Computed values

Compound, Case, Functional, Remark, Initial-state contribution to the Zn 1s binding energy shift from the average over Zn atoms in the defect-free film [eV], Initial-state ΔBE(Zn 1s) vs. the same atom without the defect [eV]
low-density a-InGaZnO4 (ρ = 5.24 g/cm³), "Zn atom (bonded to 5 O; 3.09 Å from the defect) at interstitial H (charge -1; as a hydroxyl; nearest metals Zn at 2.7 Å, In at 2.8 Å, Ga at 2.8 Å, In at 3.0 Å and Zn at 3.1 Å)", r2SCAN, "not checked against measurements; a learned potential made the glass; metals trap two of the electrons, and in HSE06 such forms are almost never as stable as charge +1; includes a lasting rearrangement of the glass; without the cell's charged background, about 0.2 eV higher per unit of positive charge; with the core hole its sign may differ", 0.01, -0.04